Computed values

When Mo/W2N(001) (single adatom, clean surface, tetragonal β-Mo2N structure type) is calculated with rev-vdW-DF2 (remark: the adatom is metastable, as it's lower once it enters or rearranges the surface; the surface is metastable, as it has a lower form), the nearest-neighbor W distance at the lowest-energy site is 2.55 Å, the perpendicular height over the clean surface's highest atom, in the most favorable site is 1.35 Å, the Bader charge q in the most favorable site is -0.06 e and the Hirshfeld spin moment (absolute value) of the adsorbed atom at its global-minimum adsorption site is 0.00 Bohr magnetons.
When the initial uptake of bis(ethylcyclopentadienyl)ruthenium after the inhibitor acetic acid (100 Pa; a full layer wherever it stays) on bare Mo(110) vs. methylated a-SiO2 as a SiOCH model (2.8 nm⁻² Si-CH3, 1.4 nm⁻² OH) (precursor at 10 Pa) is calculated with transition-state theory on rev-vdW-DF2//r2SCAN+rVV10 (no better than guessing on published processes) (remark: this method missed its lab check on sticking probabilities; first steps on ideal surfaces, not a film's selectivity; one patch of a glass that a learned potential made; the slab may have a lower form; this approach missed its lab check on selectivity), the log10 of the ratio of the uptake rate on Mo(110) to that on SiOCH at 150 °C is 15.4.
We ran CCSD(T)//ωB97X-D3(BJ) on the gas-phase dissociative ionization e⁻ + ZnCl(OEt) → Zn(OEt) + Cl⁺ + 2 e⁻ (remark: not checked against measurements) and found that its minimum energy thermochemically required for the reaction at 0 K is 17.45 eV.
When an isolated system of one neutral cobalt atom and one neutral tantalum atom (lowest electronic state found, spin-unrestricted) is calculated with scalar-relativistic MP2 (remark: less sure, as one determinant describes the pair poorly; unlike r2SCAN's), the net unpaired electron count at an internuclear distance of 1.8 Å is 0.00 and the net unpaired electron count at an internuclear distance of 2 Å is 4.